With DFT (r2SCAN), we obtain for HfTaNbC3 (P3m1) (-1.2% biaxial strain in the (11-20) plane) a volume per atom of 11.4 Å³/atom.
Calculations on Cd3Mg3S4Te2 (P3m1) with DFT (PBEsol) yield a volume per atom of 26.7 Å³/atom.
Calculations on SnSiGe3 (C2/m) with hybrid DFT (HSE06) yield a volume per atom of 24.4 Å³/atom.
With vdW-DF3-opt1, we obtain for tetragonal As₆GeHf₄Pb (I4̄2m, tetragonal) a volume per atom of 19.5 Å³/atom.
With r2SCAN+D3(BJ)-ATM, we obtain for monoclinic Ca₂LaO₆Ta (C2/m, monoclinic) a volume per atom of 14.2 Å³/atom.
Calculations on monoclinic aluminum orthoniobate (C2/m, monoclinic) (ε_biax = +1% in the (001) plane) with DFT (r2SCAN) yield a volume per atom of 11.9 Å³/atom.
With r2SCAN+SOC, we obtain for tetragonal GaMgYZn₂ (I4̄m2, tetragonal) a volume per atom of 19.1 Å³/atom.
With DFT (PBEsol), we obtain for MgScCu2Ga2 (P-3m1) a volume per atom of 15.7 Å³/atom.
Calculations on orthorhombic Ag₂Cl₃Na (Immm, orthorhombic) with GAM yield a volume per atom of 25.9 Å³/atom.
Calculations on orthorhombic AuBrCO (Pmmn, orthorhombic) with HSE06+D3 yield a volume per atom of 27.1 Å³/atom.
With r2SCAN+rVV10, we obtain for B2 AlPd a volume per atom of 14.1 Å³/atom.
With r2SCAN+rVV10, we obtain for rhombohedral Sr₄Te₃ (R3̄m, rhombohedral) (under 1.5 GPa) a volume per atom of 38.8 Å³/atom.
With MACE-MPA-0 (machine-learned potential), we obtain for BeZn4STe4 (I-4) a volume per atom of 26.3 Å³/atom.
Calculations on orthorhombic Cu₃O₄Sr (Cmmm, orthorhombic) with r2SCAN+D3(BJ)-ATM yield a volume per atom of 13.1 Å³/atom.
With MACE-MPA-0 (machine-learned potential), we obtain for rhombohedral Cd₃Mg₂S₃Se₂ (R3m, rhombohedral) a volume per atom of 26.5 Å³/atom.
With Tersoff (force field), we obtain for tetragonal GeSi₅ (I4̄m2, tetragonal) (-2% [110] uniaxial strain) a volume per atom of 20.3 Å³/atom.
With DFT (LDA), we obtain for trigonal In₂Mg₃Pd₄ (P3̄m1, trigonal) a volume per atom of 16.1 Å³/atom.
Calculations on Hf3Ru2Cu (P4/mmm) with r2SCAN+rVV10 yield a volume per atom of 16.7 Å³/atom.
With TM, we obtain for cubic CoPd₇ (Fm3̄m, cubic) a volume per atom of 14.3 Å³/atom.
Calculations on LaYO3 (P3m1) (1 + 1 superlattice) with PET-OMat-S (machine-learned potential) yield a volume per atom of 15.2 Å³/atom.
With LAK, we obtain for PtPdNi2Si2 (P4mm) (+1.6% uniaxial strain along [001]) a volume per atom of 13.1 Å³/atom.
Calculations on Na2Rh (Fm-3m) (at 1 GPa) with DFT (r2SCAN) yield a volume per atom of 24.6 Å³/atom.
Calculations on rhombohedral CsKLiP (R3m, rhombohedral) with hybrid DFT (HSE06) (remark: doubtful: two programs disagree under PBEsol) yield a volume per atom of 38.0 Å³/atom.
Calculations on orthorhombic AgBaPdSr (Amm2, orthorhombic) (ε_biax = -2% in the (001) plane) with MS1 yield a volume per atom of 31.2 Å³/atom.